Simulation summary

crystal	system	method	remark	result
(101) face of alpha-cristobalite SiO2 with 2.4 O-bound trimethylsilyl groups and 2.4 OH groups per square nanometre	F atom (bonded to Si of the surface) of reacted XeF2 (split into Xe (with no bond to the surface), F (on Si) and CH3F (with CH3 from the slab, with no bond to the surface)), adsorbate coverage of 0.61 per nm²	r2SCAN ΔSCF on r2SCAN+rVV10 geometries	not checked against measurements; one of several forms of this termination; other products may be lower	core-level F 1s binding-energy shift (relative to F bonded to Xe in gaseous XeF2) -0.11 eV; initial-state part of the F 1s shift (relative to F bonded to Xe in gaseous XeF2) -0.37 eV; final-state (screening) part of the F 1s shift (relative to F bonded to Xe in gaseous XeF2) 0.26 eV
bare m-HfO2(-111) surface	F atom (bonded to C, and to Hf of the surface; one of 2 alike) of intact adsorbed octafluorocyclobutane, adsorbate coverage of 0.76 per nm²	PBEsol ΔSCF on r2SCAN+rVV10 geometries	not checked against measurements	core-level F 1s binding-energy shift (relative to F bonded to C in gaseous C4F8) -0.60 eV
bare α-Al2O3 (0001) substrate	F atom (bonded to C; F-C 1.38 Å; one of 2 alike) of intact adsorbed hexafluorobutadiene, adsorbate coverage of 0.73 per nm²	r2SCAN ΔSCF on r2SCAN+rVV10 geometries	not checked against measurements	core-level F 1s binding-energy shift (relative to F bonded to C in gaseous C4F6, 1.31 Å from its heavy neighbour) -3.68 eV; initial-state part of the F 1s shift (relative to F bonded to C in gaseous C4F6, 1.31 Å from its heavy neighbour) -2.68 eV; final-state (screening) part of the F 1s shift (relative to F bonded to C in gaseous C4F6, 1.31 Å from its heavy neighbour) -1.00 eV